Simulation summary

Task: estimate the r2SCAN result for ZnCaSi (P6₃/mmc, no. 194).
Answer: volume per atom 21.0 Å^3/atom

Task: estimate the RPBE result for the (201) PbPt₂Y₂ surface (P4/mbm, no. 127).
Answer: C adsorption energy (RPBE) 3.33 eV, energy of adsorption of CH₃ (GGA-RPBE) 0.70 eV and ΔE(*C) − ΔE(*CH₃) (GGA-RPBE) 2.63 eV

Q: What does r2SCAN give for the (110) surface of Pt7Si3 (Im-3m)?
A: The surface energy is 0.54 J m⁻².

Q: What does PBE give for NbPS (Immm)?
A: The total magnetic moment per atom is 0.00 μ_B/atom.

Q: What does r2SCAN give for tetragonal CuZr₂?
A: The density ρ is 7.05 g/cm^3, the E_compound − E_competing phases is -25 meV/atom, the E_coh is 5.22 eV atom⁻¹ and the density of states at the Fermi energy is 0.53 per eV per atom.

Task: estimate the RPBE result for Ir(111) at +1.5% strain, 400 °C.
Answer: εd − EF -2.06 eV and energy change of the most favourable swap with the second atomic layer 0.00 eV

Task: estimate the HSE06 level and multiphonon plus radiative capture, with detailed balance result for Li paired with O in Al₂₇Ga₉N₃₆.
Answer: DLTS peak temperature Tm 547 K

Q: What does r2SCAN give for Mo₃MgNa₄O₁₂ (Ia3̄, no. 206)?
A: The volume per atom is 13.5 Å^3/atom.

Task: estimate the r2SCAN result for Na₃PO₄ (R3c, no. 161) (metal: Na).
Answer: lower limit of the electrochemical stability window vs. Na 0.00 V, specific capacity for the first step of reduction by sodium 0 mAh/g, Vox vs. Na 3.23 V and Na capacity of the first oxidation step 163 mAh/g

Q: What does PBE give for Th3Sn (Pm-3n)?
A: The density ρ is 10.76 g/cm^3, the E_compound − E_competing phases is 204 meV/atom, the E_coh is 5.64 eV atom⁻¹ and the density of states at the Fermi energy is 2.27 per eV per atom.

Task: estimate the PBE result for HO–Si–NH–Si(O)(O)–OH dimers at +0.5% strain.
Answer: destabilisation due to strain and steric congestion -0.11 eV per dimer and IP 4.27 eV

Task: estimate the r2SCAN result for GaZrSi₂ (Cmcm, no. 63) (no spin).
Answer: density ρ 4.97 g/cm^3, E_coh 4.85 eV atom⁻¹ and density of states at the Fermi energy 0.309 per eV per atom